Computed values

HSE run on zinc selenide (ZnSe), Se_Zn, μ_tot(q = 0) = 0 μB, μ_tot(q = -1) = 1 μB finished: mass-weighted lattice relaxation ΔQ between the 0 and -1 charge states = 8.24 amu^½ Å, largest shift in atomic position between the relaxed 0 and -1 charge states = 0.69 Å
DD-r²SCAN run on rutile TiO2 (P42/mnm), Al on Ti's site, net spin 2 μB at charge +1 and 1 μB at charge 0 (remark: depends on the cell's size) finished: mass-weighted lattice relaxation ΔQ between the +1 and 0 charge states = 3.48 amu^½ Å, largest shift in atomic position between the relaxed +1 and 0 charge states = 0.24 Å
r²SCAN run on tetragonal SrTiO₃ (I4/mcm), Hg_Ti, μ_tot(q = -1) = 1 μB, μ_tot(q = -2) = 0 μB (remark: one charge is never the lowest (negative U); depends on the cell's size; may include a distortion of the host itself) finished: mass-weighted lattice relaxation ΔQ between the -1 and -2 charge states = 7.11 amu^½ Å, largest shift in atomic position between the relaxed -1 and -2 charge states = 0.51 Å
HSE run on O vacancy near the interface of monoclinic ZrO₂ with its (001) face on amorphous SiO₂, 4.6 Å deep in the a-SiO₂ layer measured from interface 2, bonded to 2 Si (remark: one site in one model; not converged with the cell's size; this method missed its lab check; includes rebonding) finished: 1D configuration coordinate offset ΔQ, charge states +2/0 = 15.0 amu^½ Å
HSE run on an O vacancy near the interface of GeO2 on Ge(111), 3.0 Å into the amorphous GeO2 from interface 1, at a site bonded to 2 Ge (remark: one site in one model; a metastable level; not converged with the cell's size; this method missed its lab check; includes rebonding) finished: 1D configuration coordinate offset ΔQ, charge states +2/+1 = 16.2 amu^½ Å
HSE run on hexagonal GeO₂, Mg_Ge, μ_tot(q = -1) = 1 μB, μ_tot(q = -2) = 0 μB finished: mass-weighted lattice relaxation ΔQ between the -1 and -2 charge states = 3.64 amu^½ Å, largest shift in atomic position between the relaxed -1 and -2 charge states = 0.27 Å
HISS run on rutile SnO2 (P42/mnm), Os on Sn's site, net spin 2 μB at charge +2 and 3 μB at charge +1, in a metastable form at charge +2 finished: mass-weighted lattice relaxation ΔQ between the +2 and +1 charge states = 1.74 amu^½ Å, largest shift in atomic position between the relaxed +2 and +1 charge states = 0.10 Å
DD-r²SCAN run on A-La₂O₃, Cr_La, μ_tot(q = +1) = 2 μB, μ_tot(q = 0) = 3 μB finished: mass-weighted lattice relaxation ΔQ between the +1 and 0 charge states = 2.84 amu^½ Å, largest shift in atomic position between the relaxed +1 and 0 charge states = 0.24 Å